Compound	Case	Method	Remark	Result
*CH3C(CH3)N + *O → *CH3C(CH2)N + *OH on Co(0001)	-	harmonic transition-state theory on r2SCAN+rVV10//rev-vdW-DF2	the same calculation in rev-vdW-DF2 missed its lab check on barriers	log10 of the site-normalized forward rate constant in s⁻¹ at unit coverages, 200 °C 4.2; log10 of the site-normalized forward rate constant in s⁻¹ at unit coverages, 300 °C 5.7; log10 of the site-normalized forward rate constant in s⁻¹ at unit coverages, 400 °C 6.7; log10(k_rev/s⁻¹) at 300 °C, per site at unit coverages 4.8
reaction Rh(C2H4)2(Cp)* + O* → Rh(cyclo[CCHCHCHCH])(C2H4)2* + OH* on Rh(211)	-	harmonic transition-state theory on optB88-vdW//rev-vdW-DF2	the same calculation in rev-vdW-DF2 missed its lab check on barriers	log10 of the site-normalized forward rate constant in s⁻¹ at unit coverages, 200 °C -1.1; log10 of the site-normalized forward rate constant in s⁻¹ at unit coverages, 300 °C 1.4; log10 of the site-normalized forward rate constant in s⁻¹ at unit coverages, 400 °C 3.1; log10(k_rev/s⁻¹) at 300 °C, per site at unit coverages -11.7
the reaction Mo(N(CH3)2)4* → Mo(N(CH3)2)3* + N(CH3)2* on Si-terminated tetragonal MoSi2(112) precovered with 6.1 Cl per nm²	1.65 nm² cell	harmonic transition-state theory on optB88-vdW//rev-vdW-DF2	the same calculation in rev-vdW-DF2 missed its lab check on clean surfaces' barriers; the surface itself rearranges; includes a transfer of charge that depends on the cell, and is probably overstated; the layer rearranges into a higher form than its reference, and a lower one may exist; the search may have missed a lower arrangement of the layer; may include a further rebuilding of the surface; may be too fast, as any rise to the separated fragments isn't counted	lg(k_fwd/s⁻¹) at 200 °C -14.4; lg(k_fwd/s⁻¹) at 300 °C -10.7; lg(k_fwd/s⁻¹) at 400 °C -8.0
dissociation of adsorbed SiClF into SiCl* and F* on Si-terminated Mo5Si3(110)	-	harmonic transition-state theory on rev-vdW-DF2	this method missed its lab check on barriers	lg(k_fwd/s⁻¹) at 200 °C 3.3; lg(k_fwd/s⁻¹) at 300 °C 4.9; lg(k_fwd/s⁻¹) at 400 °C 6.0; log10(k_rev/s⁻¹) at 300 °C, per site at unit coverages 8.2
the reaction ScCp2Cl* + AlH3* → ScCp2* + AlH3Cl* on Al/Sc-terminated Al3Sc(111)	-	harmonic transition-state theory on RPBE//rev-vdW-DF2	a lower path, on which other bonds change too, may exist; only an estimate, as no saddle converged	log10 of the site-normalized forward rate constant in s⁻¹ at unit coverages, 200 °C 1.9; log10 of the site-normalized forward rate constant in s⁻¹ at unit coverages, 300 °C 3.8; log10 of the site-normalized forward rate constant in s⁻¹ at unit coverages, 400 °C 5.0; log10(k_rev/s⁻¹) at 300 °C, per site at unit coverages 9.6
dissociation of adsorbed MoO2Br2 into adsorbed MoOBr2 and O on Br-precovered Mo(110) (5.3 Br atoms per nm²)	1.12 nm² cell	harmonic transition-state theory on optB88-vdW//rev-vdW-DF2	the same calculation in rev-vdW-DF2 missed its lab check on clean surfaces' barriers; the layer rearranges into a higher form than its reference, and a lower one may exist; the saddle has no imaginary mode on a rigid slab; may be too fast, as any rise to the separated fragments isn't counted	lg(k_fwd/s⁻¹) at 200 °C 11.7; lg(k_fwd/s⁻¹) at 300 °C 11.9; lg(k_fwd/s⁻¹) at 400 °C 12.0
hfac ligand loss from Ru(hfac)(CO)* to give Ru(CO)* and hfac* on Ru(0001)	hfac: hexafluoroacetylacetonate	harmonic transition-state theory on rev-vdW-DF2	this method missed its lab check on barriers; the saddle has no imaginary mode on a rigid slab	lg(k_fwd/s⁻¹) at 200 °C 5.4; lg(k_fwd/s⁻¹) at 300 °C 6.7; lg(k_fwd/s⁻¹) at 400 °C 7.6; log10(k_rev/s⁻¹) at 300 °C, per site at unit coverages 7.9
transfer of one N(CH3)2 ligand from adsorbed Al(N(CH3)2)I2 to the Al-terminated γ-TiAl(110) surface to leave adsorbed AlI2	-	harmonic transition-state theory on rev-vdW-DF2	this method missed its lab check on barriers	lg(k_fwd/s⁻¹) at 200 °C 5.4; lg(k_fwd/s⁻¹) at 300 °C 6.8; lg(k_fwd/s⁻¹) at 400 °C 7.8; log10(k_rev/s⁻¹) at 300 °C, per site at unit coverages 8.4; log10 of the reactive uptake coefficient per gas-surface collision at T = 300 °C 0.0